Computed values

Calculations on NbMoWReS8 in Pmm2 with LDA (remark: doubtful: it includes the strain energy of another functional's geometry) yield a mixing enthalpy with respect to Pmm2 NbW2ReS8 and Pmm2 NbMo2ReS8 of 2.086 meV atom⁻¹.